## Ba3As2P4N8O6 (space group P-1)
SCAN results
remark: doubtful: it includes the strain energy of another functional's geometry
ΔE_mix vs. P-3 Ba3P6N8O6 and P-3 Ba3As6N8O6: -0.464 meV/atom

## CaIrNiSi2 (space group I-4m2)
PBEsol results
near-Fermi-level density of states (DOS, window half-width ≈ 0.2 eV): 0.544 states/eV per atom
shear modulus (VRH average): 67.01 GPa
VRH-averaged elastic modulus E: 171.4 GPa
elastic stiffness constant C11: 203.8 GPa
elastic stiffness constant C12: 69.03 GPa
elastic stiffness constant C13: 103.2 GPa

## Ba3MgN2O (space group P4/mmm)
SevenNet-0 (machine-learned potential) results
bulk modulus B_0: 54 GPa

## GeSnO4 (space group Cc)
HLE16 results
direction-averaged optical dielectric constant: 2.463
long-wavelength index of refraction (isotropic average): 1.569

## L11 PtCu (space group R-3m), at 6 GPa
r2SCAN results
volume: 13.3 A^3/atom

## ordered AlP0.6As0.4 (space group R3m), +2.4% biaxial strain in the (0001) plane
WC results
calculated lowest direct band-gap energy E_dir: 1.912 eV

## NaCd2InSe4 (space group I-42m)
PBEsol results
effective mass of electrons: 0.11 mₑ

## Mn5Rh (space group P-62m)
PBEsol results
enthalpy of formation: -0.05 eV per atom